DFT results

Al7BN8 in Cm, Co_i center, ordered phase of the alloy by DD-RSH-CAM (remark: a lower state may be missing; this method missed its lab check) -> highest stable charge 2 e, lowest stable charge 0.00 e
orthorhombic SrBi2Ta2O9 in Cmc2_1, P_O center, Wyckoff 8b site, 1-fold coordinated by Ta, mean neighbour distance 1.89 Å by DFT-HSE06 (remark: not checked against measurements) -> highest stable charge 7 e, lowest stable charge -1 e
BiSbTe3 in P2/m, Cr_Sb center, ordered phase of the alloy by DFT-HSE06 (remark: this method missed its lab check) -> highest stable charge 0.00 e, lowest stable charge -1 e
Bi3SbTe6 in R-3m, Br on Te's site, an ordered alloy, on the 3a site with 6 Bi neighbours at a mean 3.26 Å by DFT-HSE06 (remark: a further charge may be stable; this method missed its lab check) -> highest stable charge 1 e, lowest stable charge 0.00 e
Al2SbAs in P-4m2, Br on Sb's site, an ordered alloy by DD-RSH-CAM (remark: a further charge may be stable) -> highest stable charge 2 e, lowest stable charge 0.00 e
cubic La2O3, Pb_La center, lattice site of multiplicity 8 and Wyckoff letter a, bonded to 6 O, bond lengths averaging 2.45 Å by DFT-HSE06 (remark: this method missed its lab check) -> highest stable charge 1 e, lowest stable charge -3 e
luzonite-type Ga3AlAs4, Zn_Ga center, ordered phase of the alloy by DFT-HSE06 (remark: not checked against measurements) -> highest stable charge 0.00 e, lowest stable charge -1 e